{"formula": "ordered In0.25Ga0.75As", "sg": "Pm-3m", "xc": "PBEsol", "V/N [A^3/atom]": 19.8}
{"formula": "Mg2LaZn2", "case": "(100) thin film, film thickness ~9 Å, plane indexed on the ordered lattice, Sc replacing the outermost La atoms", "xc": "PBEsol", "average nearest-neighbour interatomic distance [Å]": 2.683, "distance between the outermost atomic planes [Å]": 6.398, "nearest-neighbor distance between a substituted site and the rest of the film [Å]": 2.824}
{"formula": "Mg2Ga", "sg": "R32", "case": "(10-10) surface, 9.2 Å film", "xc": "r²SCAN", "WF [eV]": 3.46}
{"formula": "ScAgSn", "sg": "P-6m2", "case": "(11-20) surface, 4.7 Å film", "xc": "r²SCAN", "absorptance of the freestanding film at 589 nm [%]": 13.53, "absorptance of the freestanding film at 193 nm [%]": 5.138}
{"formula": "La6GaSb2", "sg": "P-62m", "xc": "PBEsol", "V/N [A^3/atom]": 30.5}
{"formula": "LaGaOSe2", "sg": "Pca2_1", "case": "neutral O vacancy, 40-atom supercell, referenced to the pure elements", "xc": "HSE06", "remark": "doubtful: it includes the strain energy of another functional's geometry", "E_f [eV]": 5.60}
{"formula": "Cu2InSn", "sg": "Pmmn", "case": "(001) surface, 21.3 Å film", "xc": "LDA", "WF [eV]": 4.21}
{"formula": "SbTeCl", "sg": "P3m1", "case": "sheet, 2 layers", "xc": "MS2", "calculated VBM–CBM gap [eV]": 0.59}